Crystal; Case; Method; Remark; Nearest approach of the impinging particle to any fluorine atom [Å]; Nearest approach of the impinging particle to any hydrogen atom [Å]; Nearest approach of the impinging particle to any nitrogen atom [Å]; Nearest approach of the impinging particle to any silicon atom [Å]; Maximum Si recoil energy in the slab [eV]; Maximum N recoil energy in the slab [eV]
amorphous Si3N4 bearing fluorine and NH in a rearranged geometry; one impact of a neutral 50 eV Ar atom, at normal incidence, lateral offsets 0.33 Å from H (1.0 Å down from the top) and 0.78 Å from N (1.8 Å down from the top), surface at 0 K; r2SCAN molecular dynamics; "one trajectory, not a mean; a learned potential made the glass"; 2.16; 1.30; 1.67; 1.83; 2.78; 8.54